First-principles data

Y4CPS2 [P2/m] | DFT-r2SCAN | D(EF) 0.20 per eV per atom
VRuRhGa [F-43m, #216] | DFT-r2SCAN | D(EF) 0.93 per eV per atom
Y2Ni4CuAs3 [P-4m2, #115] | DFT-r2SCAN | D(EF) 0.49 per eV per atom
Ba8SrPt4 [C2/m, #12] | DFT-r2SCAN | D(EF) 0.52 per eV per atom